DFT results

surface reaction SiHCl₃* → SiHCl₂* + Cl* on CoSi (100), Co/Si-terminated, carrying 1.9 Cp per nm² beforehand, in-plane cell area 1.56 nm²; harmonic transition-state theory on RPBE//rev-vdW-DF2 (remark: DFT didn't follow the whole path); log10 of the reverse rate coefficient in s⁻¹ per surface site at 300 °C, for unit coverages of the reacting species 0.0
reaction MoCp(CO)2(NO)* + O* → Mo(CO)2(NO)* + cyclo[CH(O)CHCHCHCH]* on Mo(111); harmonic transition-state theory on RPBE//rev-vdW-DF2 (remark: the path's real top is probably higher; only an estimate, as no saddle converged); log10 of the reverse rate coefficient in s⁻¹ per surface site at 300 °C, for unit coverages of the reacting species -0.3
MoN(PF₃)* → MoN* + PF₃* on the Mo/N-terminated β-Mo₂N(001) surface; harmonic transition-state theory on optB88-vdW//rev-vdW-DF2 (remark: the same calculation in rev-vdW-DF2 missed its lab check on barriers; no saddle was found on the path); log10 of the reverse rate coefficient in s⁻¹ per surface site at 300 °C, for unit coverages of the reacting species 11.2
surface reaction SiCl₄_ad → SiCl₃_ad + Cl_ad on Si-terminated Mo₃Si(110) in the presence of 8.9 coadsorbed C per nm², in-plane cell area 1.35 nm²; harmonic transition-state theory on r2SCAN+rVV10//rev-vdW-DF2 (remark: the same calculation in rev-vdW-DF2 missed its lab check on clean surfaces' barriers; the surface itself rearranges; an adsorbed state may be short-lived; may include a further rebuilding of the surface; a lower path may have been missed); log10 of the reverse rate coefficient in s⁻¹ per surface site at 300 °C, for unit coverages of the reacting species -3.7
loss of one H atom from adsorbed BHBr₂ to the W(110) surface, leaving BBr₂* and H*; harmonic transition-state theory on rev-vdW-DF2 (remark: this method missed its lab check on barriers); log10 of the reverse rate coefficient in s⁻¹ per surface site at 300 °C, for unit coverages of the reacting species 8.5
the reaction AlH(EtCp)* → AlH* + (EtCp)* on Al/Ru-terminated RuAl(110); harmonic transition-state theory on RPBE//rev-vdW-DF2; log10 of the reverse rate coefficient in s⁻¹ per surface site at 300 °C, for unit coverages of the reacting species 9.3
reaction Sc(MeCp)2* → Sc(cyclo[C(CH2)CHCHCHCH])(MeCp)* + H* on Sc/Si-terminated ScSi(010) (axes c < a < b); harmonic transition-state theory on rev-vdW-DF2 (remark: this method missed its lab check on barriers; the barrier may be too low, as DFT didn't follow the whole path); log10 of the reverse rate coefficient in s⁻¹ per surface site at 300 °C, for unit coverages of the reacting species 3.1
reaction HCl* → Cl* + H* on Si-terminated MnP-type RhSi(011) (axes b < a < c) precovered with 8.8 Cl per nm², in-plane cell area 1.58 nm²; harmonic transition-state theory on RPBE//rev-vdW-DF2 (remark: the saddle has no imaginary mode on a rigid slab); log10 of the reverse rate coefficient in s⁻¹ per surface site at 300 °C, for unit coverages of the reacting species 3.9
reaction Ni(CH2CHCH)(Cp)* → Ni(Cp)* + CH2CHCH* on Ni/Si-terminated NiSi(010) (axes b < a < c); harmonic transition-state theory on RPBE//rev-vdW-DF2; log10 of the reverse rate coefficient in s⁻¹ per surface site at 300 °C, for unit coverages of the reacting species 0.7
reaction NH* + O* → OH* + N* on Al/Cu-terminated θ-CuAl2(101); harmonic transition-state theory on rev-vdW-DF2 (remark: this method missed its lab check on barriers; the surface itself rearranges; a lower minimum than the products' lies just after the saddle); log10 of the reverse rate coefficient in s⁻¹ per surface site at 300 °C, for unit coverages of the reacting species 7.4
reaction SiH₄* → SiH₃* + H* on Ni-terminated δ-Ni₂Si(100) (axes b < a < c) precovered with 5.7 CO per nm², in-plane cell area 1.05 nm²; harmonic transition-state theory on optB88-vdW//rev-vdW-DF2 (remark: the same calculation in rev-vdW-DF2 missed its lab check on clean surfaces' barriers; the layer rearranges into a higher form than its reference, and a lower one may exist; no saddle was found on the path); log10 of the reverse rate coefficient in s⁻¹ per surface site at 300 °C, for unit coverages of the reacting species 13.1; log₁₀ of the reaction probability per gas-surface collision at 300 °C, without blocking by the layer 0.0
SiH₃CH₃_ad → CH₃_ad + SiH₃_ad on I-precovered TaSi₂(10-12) (Si-term., 6.5 I_ad/nm²), in-plane cell area 1.53 nm²; harmonic transition-state theory on rev-vdW-DF2 (remark: this method missed its lab check on clean surfaces' barriers; the surface itself rearranges; the layer rearranges into a higher form than its reference, and a lower one may exist; an adsorbed state may be short-lived; the barrier may be far too high, as the path may not begin at the reactant's lowest pose; the search may have missed a lower arrangement of the layer; only an estimate, as no saddle converged); log10 of the reverse rate coefficient in s⁻¹ per surface site at 300 °C, for unit coverages of the reacting species 8.6
reaction HCOOH* → HCO* + OH* on Ru(10-15) precovered with 1.2 dmbd per nm², 1.69 nm² cell, dmbd: 2,3-dimethylbutadiene; harmonic transition-state theory on r2SCAN+rVV10//rev-vdW-DF2 (remark: the same calculation in rev-vdW-DF2 missed its lab check on clean surfaces' barriers); log10 of the reverse rate coefficient in s⁻¹ per surface site at 300 °C, for unit coverages of the reacting species -2.5
SiBr₃N(CH₃)₂* → SiBr₂N(CH₃)₂* + Br* on the Si/Ti-terminated C54-TiSi₂(131) surface (lattice parameters a < b < c); harmonic transition-state theory on RPBE//rev-vdW-DF2 (remark: a bond is so stretched that an adsorbate may be little more than its pieces; no saddle was found on the path); log10 of the reverse rate coefficient in s⁻¹ per surface site at 300 °C, for unit coverages of the reacting species -11.0
Ti–Cl bond cleavage in TiCl* on Al-terminated Al₃Ti(110) precovered to 5.7 Al(CH₃) per nm², in-plane cell area 1.4 nm²; harmonic transition-state theory on r2SCAN+rVV10//rev-vdW-DF2 (remark: the same calculation in rev-vdW-DF2 missed its lab check on clean surfaces' barriers; the layer rearranges into a lower form than its reference; an adsorbed state may be short-lived; the layer has a lower arrangement that the search missed; the search may have missed a lower arrangement of the layer; no saddle, and the path may rise further); log10 of the reverse rate coefficient in s⁻¹ per surface site at 300 °C, for unit coverages of the reacting species 6.4
CH₃CH₂I(ads) → CH₂CH₂I(ads) + H(ads) on Rh(111) at a CH₂CHCH₂ precoverage of 3.0 nm⁻², in-plane cell area 1.01 nm²; harmonic transition-state theory on RPBE//rev-vdW-DF2 (remark: the layer rearranges into a higher form than its reference, and a lower one may exist; an adsorbed state may be short-lived); log10 of the reverse rate coefficient in s⁻¹ per surface site at 300 °C, for unit coverages of the reacting species 8.0
reaction NiCp(NO)* → Ni(NO)* + (Cp)* on Al-terminated Ni2Al3(10-11); harmonic transition-state theory on r2SCAN+rVV10//rev-vdW-DF2 (remark: the same calculation in rev-vdW-DF2 missed its lab check on barriers; a ligand is bound by another atom than usual; it probably has a faster way to split; no saddle, and the path may rise further); log10 of the reverse rate coefficient in s⁻¹ per surface site at 300 °C, for unit coverages of the reacting species 6.2
reaction Ir(EtCp)(chd)* + H* → Ir(chd)* + EtCpH* on Ir(211), EtCpH: 1-ethylcyclopentadiene, chd: 1,3-cyclohexadiene; harmonic transition-state theory on optB88-vdW//rev-vdW-DF2 (remark: the same calculation in rev-vdW-DF2 missed its lab check on barriers; close to its periodic image, so may depend on the cell's size; a lower path, on which other bonds change too, may exist; a much lower path may exist; only an estimate, as no saddle converged); log10 of the reverse rate coefficient in s⁻¹ per surface site at 300 °C, for unit coverages of the reacting species -14.3
surface reaction SiH₂Cl₂_ad → SiH₂Cl_ad + Cl_ad on Si-terminated NiSi₂(111) in the presence of 15.6 coadsorbed Ni per nm², in-plane cell area 1.15 nm²; harmonic transition-state theory on RPBE//rev-vdW-DF2; log10 of the reverse rate coefficient in s⁻¹ per surface site at 300 °C, for unit coverages of the reacting species 8.6; base-10 logarithm of the reactive sticking coefficient at 300 °C -0.8
the reaction Ti(NH3)CpCl3* → TiCpCl3* + NH3* on N/Ti-terminated TiN(100); harmonic transition-state theory on RPBE//rev-vdW-DF2 (remark: an adsorbed state has a lower form, perhaps behind a barrier); log10 of the reverse rate coefficient in s⁻¹ per surface site at 300 °C, for unit coverages of the reacting species 6.6
the reaction Ti(N(CH3)2)3(Cp)* → Ti(CH3NCH2)(N(CH3)2)2(Cp)* + H* on Si-terminated TiSi(210) (axes b < c < a); harmonic transition-state theory on rev-vdW-DF2 (remark: this method missed its lab check on barriers; the barrier may be too low, as DFT didn't follow the whole path); log10 of the reverse rate coefficient in s⁻¹ per surface site at 300 °C, for unit coverages of the reacting species 8.4
IrH(PF₃)₄ dissociation into IrH(PF₃)₃ and PF₃ on the Si-terminated (011) surface of IrSi (lattice axes b < a < c); harmonic transition-state theory on RPBE//rev-vdW-DF2; log10 of the reverse rate coefficient in s⁻¹ per surface site at 300 °C, for unit coverages of the reacting species -7.1; base-10 logarithm of the reactive sticking coefficient at 300 °C -16.4
reaction CH₄* → CH₃* + H* on Si-terminated CoSi₂(111) precovered with 5.4 CH₃ per nm², in-plane cell area 1.12 nm²; harmonic transition-state theory on RPBE//rev-vdW-DF2 (remark: the surface itself rearranges; the layer rearranges into a lower form than its reference); log10 of the reverse rate coefficient in s⁻¹ per surface site at 300 °C, for unit coverages of the reacting species -4.1
the reaction Co(CH3CH(CH3)NCHCHNC(CH3)CH3)(iPr-dad)* → Co(iPr-dad)* + CH3CH(CH3)NCHCHNC(CH3)CH3* on Al/Co-terminated CoAl(110), iPr-dad: 1,4-diisopropyl-1,4-diazabutadiene; harmonic transition-state theory on RPBE//rev-vdW-DF2 (remark: the barrier may be far too high, as the path may not begin at the reactant's lowest pose); log10 of the reverse rate coefficient in s⁻¹ per surface site at 300 °C, for unit coverages of the reacting species 2.8